Relaxed structures from a DFT study of gaseous YEt2(OH); name: diethyl(hydroxo)yttrium

They can include metastable forms and fragments. An ion may have rearranged or come apart. Learned potentials proposed many of the starting structures.

The neutral form of YEt2(OH) (4 C, 11 H, 1 O and 1 Y atoms, singlet), relaxed in ωB97X-D3(BJ):
17
pbc="F F F"
Y 0.768 -0.355 -0.09
C 0.127 1.548 1.756
C 1 1.882 0.541
H -0.52 0.621 1.63
H 0.728 1.332 2.656
H -0.629 2.301 2.036
H 1.94 2.361 0.853
H 0.472 2.573 -0.142
C -1.565 -1.398 -1.047
C -0.529 -0.773 -1.988
H -1.47 -2.495 -0.989
H -1.483 -1.058 0.036
H -2.623 -1.168 -1.264
H -0.266 -1.468 -2.799
H -0.923 0.154 -2.444
O 2.135 -1.724 0.52
H 2.839 -2.333 0.734

The cation of YEt2(OH) (4 C, 11 H, 1 O and 1 Y atoms, charge +1, doublet), relaxed in ωB97X-D3(BJ):
17
pbc="F F F"
Y 0.455 -0.64 -0.299
C 2.369 1.086 0.332
C 0.9 1.506 0.237
H 2.957 1.368 -0.555
H 2.9 1.444 1.226
H 2.542 -0.043 0.411
H 0.75 2.307 -0.5
H 0.513 1.845 1.213
C -2.229 -0.588 0.045
C -1.679 -1.574 1.026
H -1.807 0.434 0.152
H -3.312 -0.443 0.237
H -2.166 -0.925 -1.006
H -1.807 -2.649 0.85
H -1.483 -1.26 2.06
O 0.518 -0.926 -2.236
H 0.579 -0.941 -3.193

The anion of YEt2(OH) (4 C, 11 H, 1 O and 1 Y atoms, charge -1, doublet), relaxed in ωB97X-D3(BJ):
17
pbc="F F F"
Y 0.2 -0.809 1.507
C -0.839 2.121 0.462
C 0.454 1.54 1.058
H -1.088 1.644 -0.504
H -1.709 1.943 1.123
H -0.816 3.216 0.275
H 0.709 2.08 1.995
H 1.304 1.727 0.369
C -0.025 -1.173 -1.738
C -0.867 -1.555 -0.509
H -0.483 -1.43 -2.717
H 0.964 -1.667 -1.714
H 0.179 -0.085 -1.768
H -1.872 -1.084 -0.583
H -1.053 -2.649 -0.507
O 2.045 -1.696 1.59
H 2.895 -2.123 1.66

The neutral form of YEt(OH) (2 C, 6 H, 1 O and 1 Y atoms, doublet), relaxed in ωB97X-D3(BJ):
10
pbc="F F F"
Y 1.053 -0.037 1.835
C -0.421 -0.133 -1.213
C 0.943 -0.079 -0.505
H -0.991 -1.02 -0.916
H -1.038 0.734 -0.955
H -0.342 -0.157 -2.307
H 1.503 0.802 -0.868
H 1.555 -0.939 -0.833
O -0.685 0.328 2.736
H -1.577 0.501 3.026

The cation of YEt(OH) (2 C, 6 H, 1 O and 1 Y atoms, charge +1, singlet), relaxed in ωB97X-D3(BJ):
10
pbc="F F F"
Y 0.154 -0.737 1.489
C -0.352 -0.402 -1.073
C 1.003 -0.049 -0.459
H -0.301 -1.096 -1.912
H -1.074 -0.945 -0.37
H -0.935 0.471 -1.367
H 1.248 1.004 -0.582
H 1.809 -0.658 -0.878
O -0.613 0.791 2.401
H -0.938 1.621 2.752

The anion of YEt(OH) (2 C, 6 H, 1 O and 1 Y atoms, charge -1, singlet), relaxed in ωB97X-D3(BJ):
10
pbc="F F F"
Y -0.792 -1.922 0.512
C 0.684 1.049 -0.461
C 0.727 -0.477 -0.627
H 1.443 1.593 -1.046
H 0.826 1.336 0.588
H -0.292 1.451 -0.757
H 0.616 -0.736 -1.698
H 1.733 -0.85 -0.354
O -2.131 -0.888 1.635
H -2.815 -0.557 2.209
